At the DFT (r2SCAN) level, NbAl [Cmmm] shows a nearest neighbours (Al–Al) of 2.82 Å and a nearest neighbours (Nb–Nb) of 2.82 Å.

According to DFT (r2SCAN), Pb2TcF8 [C2/m] has a mean electron effective mass of 22.00 electron masses.

According to DFT (r2SCAN), ScP$_3$O$_9$ (scandium metaphosphate) [Cc, No. 9] has a bulk over shear modulus of 1.18, a longitudinal sound speed of 6.20 km/s, a transverse sound speed of 3.91 km/s, a mean sound speed of 4.30 km/s, a Debye temperature of 542 K and a minimum lattice thermal conductivity of 1.4 W/(m K).

At the DFT (r2SCAN) level, Zn$_2$Mg$_2$BaGe$_2$ [R-3m, No. 166] shows an absorption of a small sphere in water (400 to 700 nm) of 9.2 μm²/μm³ and an absorption of a small sphere in water (700 to 1350 nm) of 3.7 μm²/μm³.

At the DFT (r2SCAN) level, Y₂IrPtC (yttrium iridium platinum carbide) [P4/mmm, tetragonal] shows a resistivity times mean free path along worst axis of 19.2 ×10⁻¹⁶ Ω m².

At the DFT (r2SCAN) level, Fe$_{25}$Mo$_4$ [I-43m, No. 217] shows a mean Bader charge (Mo) of 0.39 e and a mean Bader charge (Fe) of -0.06 e.

According to r²SCAN+rVV10, C$_{26}$H$_{22}$N$_4$O$_4$ [P-1, No. 2] has a theoretical band gap of 2.2 eV.

At the DFT (r2SCAN) level, AlNiDy [P-62m, No. 189] shows a states at the Fermi level of 0.78 per eV per atom.